Calculated properties

We ran r²SCAN on Co3Ir2Pt2 [C2/m] and found that its elastic constant (C46) is -22.3 GPa. We ran r²SCAN on Cs2RaNb2O7 [C2/m] and found that its distance to the next valence band is 0.00 eV.